First-principles data

Formula	Symmetry	System	Theory	Remark	Result	observed
(110)-oriented Ir4Co surface	#87	4.2 Å thick layer	HSE12s	doubtful	E_vac − EF 5.11 eV	-
SrRuTeO6	#149	O-site N, 1 out of 18	r²SCAN	-	net magnetic moment of the simulation cell (spin only) 5 μB; maximum spin magnetic moment on a single atom 1.377 μB	-
W2Ru3Co3	#187	neutral W antisite on the Co site, pure-element reservoirs, 24-atom supercell	GGA-PBEsol	-	defect formation enthalpy ΔHf 0.85 eV	-
Ni8Ga2Sb	-	(001) slab, roughly 11 angstroms thick, using the ordered phase's crystallographic axes, outermost nickel atoms replaced by platinum	GGA-PBEsol	-	theoretical bandgap 0.00 eV	-
Pt3Al	#221	Al-site Cd, 1 out of 8	optB88-vdW	-	electronic density of states near the Fermi level (within about 0.4 eV) 0.666 states/eV per atom	-
Cu2SiS3	#36	Cu-site Sn, 1 out of 12	r²SCAN	-	cell parameter a 10.94 angstrom; b 6.432 angstrom; cell length c 6.184 angstrom; average bond length at the dopant site (4 nearest neighbors) 2.736 angstrom; relative change in mean atomic volume 3.791 %	-
VRu2Ga	#131	-	PBEsol+DMFT	-	theoretical bandgap 0.00 eV	-
SrCa6Mg2	#123	-	r²SCAN	-	electronic density of states near the Fermi level (within about 0.4 eV) 1.012 states/eV per atom	-
AlB2-type TiB2	P6/mmm	-	HSE12s	-	theoretical bandgap 0.00 eV	band gap = 0 eV (a metal, no gap)
SrMg2Sn4	#2	-	GGA-PBEsol	-	electronic density of states near the Fermi level (within about 0.4 eV) 0.406 states/eV per atom	-
Th3Pt4	R-3	-	GGA-PBEsol	-	electronic density of states near the Fermi level (within about 0.4 eV) 0.666 states/eV per atom; G_VRH 28.97 GPa; VRH Young's modulus 81.42 GPa; elastic stiffness c11 171.2 GPa; elastic stiffness c12 122.7 GPa; elastic stiffness c13 126.9 GPa	-
TiRhPdCu	#47	neutral vacant Ti site, pure-element reservoirs, 32-atom supercell	GGA-PBEsol	-	defect formation enthalpy ΔHf 3.27 eV	-
V3Se2S2	#8	-	MACE-MPA-0 (machine-learned potential)	-	formation energy -0.82 eV atom⁻¹	-
(100)-oriented BeHgZnS3 surface	#44	3.7 Å thick layer	GGA-PBEsol	-	ionization energy 5.39 eV	-
Al2AsSb	Cm	Te substituting for Sb (site 2 of 3), 1 in 8	MS-PBEl	doubtful	electronic density of states near the Fermi level (within about 0.4 eV) 0.268 states/eV per atom	-
WMoRh2	#25	neutral vacant W site, pure-element reservoirs, 32-atom supercell	rMS-RPBEl	doubtful: it includes the strain energy of another functional's geometry	defect formation enthalpy ΔHf 3.13 eV	-
Hf2CrSi2	#127	Cr-site Ti, 1 out of 6	HSE	-	energy of substitution -1.66 eV	-
La2Ir4AsP3	P-4m2	Si substituting for As, 1 in 4	r2SCAN+SOC	doubtful: it includes the strain energy of another functional's geometry	energy of substitution -0.64 eV	-
VPd	P4/nmm	(001) surface, 17.8 Å film	BEEF-vdW	-	E_vac − EF 5.01 eV	-
ZrV2Ga4	#139	-	HSE	-	electronic density of states near the Fermi level (within about 0.2 eV) 0.251 states/eV per atom	-
FeCo8Ni	#6	Fe-site Ag, 1 out of 4	GGA-PBEsol	-	cell parameter a 2.468 angstrom; b 4.001 angstrom; cell length c 10.80 angstrom; average bond length at the dopant site (12 nearest neighbors) 2.532 angstrom; relative change in mean atomic volume 1.523 %	-
Ta4ZnC2P	P-6m2	-	r²SCAN	-	electronic density of states near the Fermi level (within about 0.4 eV) 0.297 states/eV per atom	-
Y4SnN2S	#187	-	mBEEF	-	electronic density of states near the Fermi level (within about 0.4 eV) 0.322 states/eV per atom	-
Tl4CdHgSe4	#10	-	r²SCAN	-	electron effective mass 0.32 m_0	-